{"compound": "B20 NiSi", "method": "PBEsol", "density of states within about 0.4 eV of the Fermi level [states/eV per atom]": 0.359}
{"compound": "MnP", "space_group": "Pnma", "system": "neutral P-on-Mn antisite, 32-atom cell", "method": "r²SCAN", "density of states within about 0.4 eV of the Fermi level [states/eV per atom]": 0.464, "spin polarisation near the Fermi level [%]": -41.02, "net spin moment of the cell [μB]": 17.88, "largest spin moment on one atom [μB]": 1.933}